Calculated properties

compound  space group  method  remark  excess enthalpy over a mechanical mixture of R-3 Cu2RhI6 and R-3 Ag2RhI6 [meV per atom]
CuAgRhI6  R3, No. 146  HISS+SOC  doubtful: it includes the strain energy of another functional's geometry  3.491